According to HSE, Pb_Hf in m-hafnium dioxide (net spin 0 μB at charge 0 and 1 μB at charge -1) (remark: one charge is never the lowest (negative U); such values missed their lab check) has an E(q = 0, R_eq of q = -1) − E(q = 0, R_eq of q = 0) of 1.15 eV, a mean number of phonons emitted (Huang–Rhys factor) on relaxing in charge state 0 from the charge -1 geometry of 20, a ħΩ (charge 0, 0/-1 configuration coordinate) of 52 meV, an E(q = -1, R_eq of q = 0) − E(q = -1, R_eq of q = -1) of 1.19 eV, a mean number of phonons emitted (Huang–Rhys factor) on relaxing in charge state -1 from the charge 0 geometry of 22 and a ħΩ (charge -1, 0/-1 configuration coordinate) of 48 meV.